r2SCAN gives Cd2Al8As7PS2 (space group Pm, #6) a ΔHf of -0.69 eV/atom.
PBEsol predicts that Ca4Cd2AsPSb2 (space group Cm, #8) has a ΔHf of -0.87 eV/atom.